First-principles data

When CaCuSi2 [P63/mmc] is calculated with AM05, the average volume per atom is 17.9 Å³/atom.
When PtRuSc2 [P4/mmm] (+1% biaxial strain in the (100) plane) is calculated with SOGGA, the average volume per atom is 16.6 Å³/atom.